r2SCAN+rVV10 run on AsC₃F₈N₃(112̄) [C2/c] finished: surface energy = 0.11 J/m²
r2SCAN run on Fe₃Pd₅(010) [Cmmm] finished: surface energy = 1.85 J/m²